* Fe5Ge (P-3m1, #164), no spin: r²SCAN D(E) averaged from about 0.2 eV below to about 0.2 eV above EF 1.922 states/eV per atom, relative energy vs. the run started from ferromagnetic order 950.2 meV per Fe atom
* ScP (P-6m2, #187), -1.5% uniaxial strain along [11-20]: HSE06 D(E) averaged from about 0.2 eV below to about 0.2 eV above EF 0.052 states/eV per atom
* CaInF6 (Fm-3m, #225): PBEsol (remark: doubtful: the average over energy may be far from the value at the Fermi level itself, and can even change the other way) D(E) averaged from about 0.2 eV below to about 0.2 eV above EF 1.689 states/eV per atom
* LaGa2Sb (P4/mmm, #123): LDA+SOC D(E) averaged from about 0.2 eV below to about 0.2 eV above EF 0.415 states/eV per atom
* WV2C (Cmcm, #63): LDA (VWN) D(E) averaged from about 0.2 eV below to about 0.2 eV above EF 0.493 states/eV per atom
* SrPd2Si2 (P4/nmm): r2SCAN+D3(BJ)-ATM D(E) averaged from about 0.2 eV below to about 0.2 eV above EF 0.426 states/eV per atom
* CoAu3In4 (P-3m1, #164): HSE06 D(E) averaged from about 0.2 eV below to about 0.2 eV above EF 0.418 states/eV per atom
* TiPtRu2 (P21/m, #11): r2SCAN+rVV10 D(E) averaged from about 0.2 eV below to about 0.2 eV above EF 0.924 states/eV per atom
* BaCaTaNbO6 (F-43m): LDA D(E) averaged from about 0.2 eV below to about 0.2 eV above EF 0.243 states/eV per atom
* TiNi2Al (P4/mmm): BEEF-vdW D(E) averaged from about 0.2 eV below to about 0.2 eV above EF 0.922 states/eV per atom, average Fermi velocity 3.017 10⁵ m/s
* Cs2UI6 (P-3m1): r2SCAN+SOC (remark: doubtful) D(E) averaged from about 0.2 eV below to about 0.2 eV above EF 0.465 states/eV per atom
* MnCuZn6 (P4/mmm), +3% biaxial strain in the (001) plane: LDA D(E) averaged from about 0.2 eV below to about 0.2 eV above EF 0.335 states/eV per atom, spin polarization near the Fermi level -16.70 %, maximum atom-resolved spin moment 2.752 Bohr magnetons
* CoPdSi (P4/nmm, #129), on the lattice of PdPtSi: r²SCAN D(E) averaged from about 0.2 eV below to about 0.2 eV above EF 0.556 states/eV per atom
* Cr4Mo (R-3m, #166), on the lattice of V4Mo: r²SCAN D(E) averaged from about 0.2 eV below to about 0.2 eV above EF 0.697 states/eV per atom
* Cs2RhF5 (P4/mmm): PBEsol (remark: doubtful) D(E) averaged from about 0.2 eV below to about 0.2 eV above EF 0.873 states/eV per atom, spin polarization near the Fermi level -16.48 %
* Pt2PdSe6 (P-31m), +1.5% shear strain between [11-20] and [1-100]: HSE06+D3(BJ) D(E) averaged from about 0.2 eV below to about 0.2 eV above EF 0.174 states/eV per atom, strain energy per atom 0.975 meV atom⁻¹, τ 1.089 GPa
* Fe7Al (Fm-3m, #225): OFR2 D(E) averaged from about 0.2 eV below to about 0.2 eV above EF 0.841 states/eV per atom, spin polarization near the Fermi level -53.10 %, maximum atom-resolved spin moment 2.579 Bohr magnetons
* cubic Laves phase ZrCr2, -1.5% biaxial strain in the (111) plane: LAK D(E) averaged from about 0.2 eV below to about 0.2 eV above EF 0.573 states/eV per atom
* NbF4 (I4/mmm), +3% biaxial strain in the (001) plane, other dimensions held: rVV10 D(E) averaged from about 0.2 eV below to about 0.2 eV above EF 0.501 states/eV per atom, strain energy per atom 19.53 meV atom⁻¹, average in-plane stress (tensile positive) 7.409 GPa
* ZrNb4 (C2/m, #12): HSE06 D(E) averaged from about 0.2 eV below to about 0.2 eV above EF 1.202 states/eV per atom
* RuCu3Al6 (P3m1, #156): PBEsol D(E) averaged from about 0.2 eV below to about 0.2 eV above EF 0.205 states/eV per atom, Hill-averaged shear modulus GH 80.03 GPa, Hill Young's modulus EH 197.6 GPa, elastic constant C11 229.0 GPa, elastic constant C12 83.84 GPa, elastic constant C13 50.58 GPa
* Hf2Mo3Fe (R-3m, #166): PBEsol D(E) averaged from about 0.2 eV below to about 0.2 eV above EF 0.837 states/eV per atom, spin polarization near the Fermi level 10.30 %, maximum atom-resolved spin moment 1.267 Bohr magnetons
* L12 VCo3: PBEsol D(E) averaged from about 0.2 eV below to about 0.2 eV above EF 0.867 states/eV per atom, average Fermi velocity 2.780 10⁵ m/s
* Nb3MoAl2B2 (P3m1, #156): HISS D(E) averaged from about 0.2 eV below to about 0.2 eV above EF 0.305 states/eV per atom